Calculated properties

With PBEsol on HSE06 geometries, we obtain for nitrogen substituting for oxygen neighboring titanium substituting for hafnium in ferroelectric orthorhombic HfO₂ (charge 0, spin 1/2, on the O site with 3 Hf at a mean 2.10 Å, about C1 symmetry, nucleus: O with 3 Hf at 2.11 to 2.21 Å and 1 Ti at 2.28 Å, 2.68 Å from the atom with the most spin) (remark: this charge is never the stable one; the electron may be partly the host's own) a ¹⁷O isotropic hyperfine coupling constant of -15.2 MHz, a ¹⁷O anisotropic HFCC A_aniso (A∥ = A_iso + 2A_aniso) of -6.96 MHz, a ¹⁷O quadrupole coupling constant of -2.15 MHz and a Voronoi atomic spin population ρ of 0.045 electrons.